Compound	Symmetry	Functional	Remark	Computed VBM–CBM gap [eV]
TmNaS2	R-3m	r2SCAN+rVV10	4f levels left out	2.7
KCu3Sb2	C2/m	DFT (r2SCAN)	-	0.0